Simulation summary

Calculations on InGaS<sub>2</sub> (P-3m1, trigonal) with r2SCAN+D3(BJ) yield a hole mass (harmonic mean over directions) of 0.409 m_e.

Calculations on KLaTi<sub>2</sub>O<sub>6</sub> (I-42m, tetragonal) with PBE (remark: doubtful) yield a hole mass (harmonic mean over directions) of 1.233 m_e.

With PBE, we obtain for MnTaO4 (C2/m) (remark: doubtful: the gap is so narrow that the bands may be inverted) a hole mass (harmonic mean over directions) of 4.913 m_e.

Calculations on In3AlGa2Se6 (Cm) with PBEsol+D3(BJ) (remark: doubtful: it relaxed to a cell whose proportions differ from the given one's by over 8%) yield a hole mass (harmonic mean over directions) of 0.281 m_e.